Calculated properties

Crystal	Space group	Method	Result
Be1 Mg3 Se1 Te3	Pmm2	PET-OMAD-S (machine-learned potential)	bulk modulus B0 42 GPa
LiBaSF	P4/nmm	HSE06+BSE	binding energy of the lowest zero-momentum exciton 0.589 eV; RI at 589 nm (incl. excitons) 2.141